Calculated properties

formula	symmetry	theory	lowest optical phonon frequency at Γ (imaginary shown as negative) [cm^-1]
Hf5C4O	#71	MACE-MPA-0 (machine-learned potential)	97.67
In2Cu2Pd	#166	hybrid DFT (HSE06)	73.04